Compound	Space group	Case	Theory	Remark	Result
AlSCl	R3m	+1.6% uniaxial strain along [11-20]	HSE06+BSE	-	median of the optical transition energies 7.693 eV
SrZnF4	I41/a	-	DFT (r2SCAN)	-	median of the optical transition energies 14.31 eV
AgInTe2	Pmc21	-	DFT (r2SCAN)	-	median of the optical transition energies 3.844 eV; energy per atom referenced to the Pna21 atomic arrangement 4.059 meV/atom
ZrBaO<sub>3</sub>	I4/mcm	+6.75% shear strain between [100] and [001]	DFT (PBEsol)	-	median of the optical transition energies 8.101 eV; strain energy E<sub>s</sub> 16.64 meV/atom; shear stress τ 5.615 GPa
GeSnO<sub>3</sub>	Pm-3m	-	TM	-	median of the optical transition energies 4.505 eV
Sn<sub>3</sub>HfS<sub>6</sub>Se<sub>2</sub>	P3m1	-	rev-vdW-DF2	-	median of the optical transition energies 4.267 eV
CaSn2Se3	P-3m1	-	optB86b-vdW	-	median of the optical transition energies 2.913 eV
LiNaK<sub>4</sub>B<sub>2</sub>P<sub>4</sub>	Cm	-	DFT (PBEsol)	-	median of the optical transition energies 3.960 eV
Al<sub>4</sub>S<sub>2</sub>Se<sub>3</sub>Te	Pm	-	mTASK	-	median of the optical transition energies 7.206 eV
Pb<sub>2</sub>AgLiCl<sub>6</sub>	R3	-	DFT (r2SCAN)	-	median of the optical transition energies 7.388 eV
BiAlO<sub>3</sub>	C2/m	+2% biaxial strain in the (001) plane, other dimensions held	DFT (PBEsol)	-	median of the optical transition energies 6.120 eV; strain energy E<sub>s</sub> 7.265 meV/atom; direction-averaged in-plane stress σ<sub>ip</sub> (positive for tension) 4.997 GPa
RbBrI<sub>6</sub>	R-3m	-	DFT (r2SCAN)	doubtful	median of the optical transition energies 3.101 eV